clean Cu(111) surface, Bi atom (bonded to 3 Cu of the surface) of reacted BiCl3 (split into Bi (on Cu) and 3 × Cl (on Cu)), coverage 1.14 per nm²; r2SCAN on r2SCAN+rVV10 geometries (remark: other products may be lower); ground-state QTAIM charge of Bi 0.19 e; final-state partial charge on Bi from Bader analysis, including the charge of the core hole -0.06 e; core-hole-induced increase in the adsorbate's Bader electron count (overestimates CT) 1.24
ZrB2 (P6/mmm), Bi migration by the vacancy mechanism, on Zr's site, paired with a vacancy of Zr; r²SCAN; Bader charge on Bi in the most stable configuration 0.89 e; magnetic moment of Bi in the lowest-energy state 0 μ_B; relaxation volume in the lowest-energy state 4.1 Å³; shortest Bi-B distance in the lowest-energy state 2.49 angstrom; shortest Bi-Zr distance in the lowest-energy state 3.02 angstrom
NbSi2 (#180), vacancy-mediated Bi diffusion, on Si's site, paired with a vacancy of Si; r²SCAN; QB(Bi, TS) from Bader charge analysis -0.29 e; m_Bi at the TS 0 μ_B; relaxation volume ΔV_rel at the transition state 13.3 Å³; shortest Bi–Si separation in the transition-state geometry 2.71 angstrom; shortest Bi–Nb separation in the transition-state geometry 2.74 angstrom